Crystal, System, Functional, Remark, Result
amorphous ternary oxide containing gallium and zinc in a mole ratio of 1 to 2, "O atom (of a hydroxyl; neighbours Ga at 1.87 Å (which has 3 O), Zn at 2.03 Å (4 O), Zn at 2.15 Å (4 O); H at 1.020 Å; 1.02 Å from the defect) at an O vacancy holding two H (charge +2; as one H on metal and a hydroxyl; the missing O was bonded to 2 Ga and 1 Zn; nearest metals Ga at 1.8 Å, Ga at 1.9 Å, Zn at 2.3 Å, Zn at 2.7 Å and Zn at 3.6 Å)", HSE06 on r2SCAN geometries, "such values missed their lab check; a learned potential made the glass; the sign means little, as η is near 1", oxygen-17 quadrupolar coupling C_Q 4.44 MHz; electric field gradient asymmetry parameter 0.83
gaseous WOCl2, name: dichlorooxotungsten, ωB97X-D3(BJ), a ground state's spin is unsure, vibrational zero-point energy 0.143 eV
gas-phase ion-pair formation e⁻ + SiHMe(OEt)2 → SiHMe(OEt)⁺ + OEt⁻ + e⁻, -, B2GP-PLYP-D3(BJ)//ωB97X-D3(BJ), not checked against measurements, thermochemical threshold Eth(0 K) 9.76 eV
amorphous InGaZnO4 with a low mass density of 5.24 g cm⁻³, "In atom (with a share of the trapped electrons; neighbours O at 2.12, 2.16 and 2.28 Å; nearest metal Zn at 2.60 Å; 1.79 Å from the defect) at an O vacancy (charge 0; the missing O was bonded to 1 In and 2 Zn; nearest metals Zn at 1.6 Å, In at 1.8 Å, Zn at 2.1 Å, Zn at 3.8 Å and In at 4.0 Å)", r²SCAN, a learned potential made the glass, number of s electrons gained within the atom's sphere on introducing the defect 0.19